r2SCAN+rVV10 predicts that Li2Mn3Te4 (space group I-42m) has a ΔHf of -0.68 eV/atom.
DFT-HSE06 gives Sr2NbO3N (space group Cmc2_1) a ΔHf of -2.51 eV/atom.
DFT-HSE06 gives Cd3In2S6 (space group P3m1) a calculated smallest direct band-gap energy Eg,dir of 1.49 eV.
G0W0 from r2SCAN (with r2SCAN's spin-orbit coupling added) predicts that K4PdP2S8 (space group P-1) has a calculated minimum direct band gap (G0W0+SOC) of 3.51 eV and a calculated minimum direct gap minus fundamental gap from G0W0 with spin-orbit coupling of 0.00 eV.
HSE06 with spin-orbit coupling gives CaBi2Te2S2 (space group R-3m) a calculated bandgap energy of 0.11 eV.
DFT-r2SCAN gives LaCo2Ge2 (space group I4/mmm) a shear elastic modulus of 65 GPa and a modulus of elasticity of 160 GPa.
DFT-r2SCAN gives CaBeH4 (space group I4_1/a) a ΔHf of -0.42 eV/atom.
r2SCAN+U predicts that FrTi2F6 (space group C2/c) has a D_calc of 4.67 g/cc and an energy above the convex hull of competing phases of 15 meV/atom.
r2SCAN+rVV10 gives Rb3LuBr6 (space group P21/c) a magnetic moment of 0.00 μB/atom.
DFT-r2SCAN predicts that Cs4CuO4 (space group P-43m) has a maximum atomic magnetic moment μ_max of 0.94 μB, a μ0M of 0.00 T and an E(lowest non-FM order) − E(FM) of -3 meV per magnetic atom.
r2SCAN+rVV10 gives RbAgHg2I6 (space group P1) a D_calc of 5.72 g/cc, an energy above the convex hull of competing phases of 12 meV/atom and an E_coh per atom of 2.01 eV/atom.
DFT-HSE06 predicts that Li3CuMg2Se4 (space group I-42m) has a ΔHf of -1.18 eV/atom.